First-principles data

Calculations on *Mo(NH$_{2}$)Br$_{3}$ → *MoBr$_{3}$ + *NH$_{2}$ on β-Mo$_{2}$N(001) (Mo/N-terminated) with harmonic transition-state theory on rev-vdW-DF2 (remark: this method missed its lab check on barriers; a reactant or product has no intact minimum; further bonds break past the saddle) yield a log10 of the forward rate constant in s⁻¹ (200 °C) of 1.9, a log10 of the forward rate constant in s⁻¹ (300 °C) of 3.9 and a log10 of the forward rate constant in s⁻¹ (400 °C) of 5.2.

With harmonic transition-state theory on optB88-vdW//rev-vdW-DF2, we obtain for the Cu(111)-mediated cleavage SiH$_{2}$N(C(CH$_{3}$)(NCH(CH$_{3}$)$_{2}$))(CH(CH$_{3}$)$_{2}$)_ads → iPr-amd_ads + SiH$_{2}$_ads (iPr-amd: N,N'-diisopropylacetamidinate) (remark: the same calculation in rev-vdW-DF2 missed its lab check on barriers) a log10 of the forward rate constant in s⁻¹ (200 °C) of 3.8, a log10 of the forward rate constant in s⁻¹ (300 °C) of 5.2, a log10 of the forward rate constant in s⁻¹ (400 °C) of 6.3 and a log10 of the backward rate constant in s⁻¹ (300 °C, per site at unit coverages) of 10.0.

Calculations on the dissociation of MoOBr$_{2}$* into MoBr$_{2}$* and O* on Si-terminated hexagonal MoSi$_{2}$(10$\bar{1}$1) with harmonic transition-state theory on optB88-vdW//rev-vdW-DF2 (remark: the same calculation in rev-vdW-DF2 missed its lab check on barriers) yield a log10 of the forward rate constant in s⁻¹ (200 °C) of -0.1, a log10 of the forward rate constant in s⁻¹ (300 °C) of 2.2, a log10 of the forward rate constant in s⁻¹ (400 °C) of 3.8 and a log10 of the backward rate constant in s⁻¹ (300 °C, per site at unit coverages) of 5.6.

Calculations on Ta(NH$_{3}$)F$_{2}$* → Ta(NH$_{2}$)(HF)F* on the N-terminated ε-TaN(10$\bar{1}$1) surface with harmonic transition-state theory on RPBE//rev-vdW-DF2 (remark: only an estimate, as no saddle converged; further bonds break past the saddle) yield a log10 of the forward rate constant in s⁻¹ (200 °C) of -10.2, a log10 of the forward rate constant in s⁻¹ (300 °C) of -6.2, a log10 of the forward rate constant in s⁻¹ (400 °C) of -3.3 and a log10 of the backward rate constant in s⁻¹ (300 °C) of 2.8.